When Na3POS3 [R3m] (ion: Na, by: vacancy, directions: 3) is calculated with r2SCAN (on a learned potential's structures, which DFT didn't relax again where its forces were small, with any size correction from that potential's own relaxations), the migration barrier Em for 3D Na diffusion by the vacancy mechanism is 0.13 eV.
When Na2BeF4 [Fddd] (ion: Na, by: vacancy, directions: 3) is calculated with r2SCAN (on a learned potential's structures, which DFT didn't relax again where its forces were small, with any size correction from that potential's own relaxations), the migration barrier Em for 3D Na diffusion by the vacancy mechanism is 0.84 eV.